Computed values

At the r2SCAN+D3(BJ) level, Zr<sub>4</sub>SnS<sub>10</sub> (C2/m) shows an average distance from the Zr site to its 6 nearest neighbors of 2.565 Å.